[RPBE] 2H-MoS2, F–H defect pair (F(S)–H(i)), 2H phase, experimental lattice parameters, -1 charge state, Cs symmetry: average distance between the defect H atom and 2 neighboring Mo atoms = 1.854 Å, d(F–H) at the defect = 1.858 Å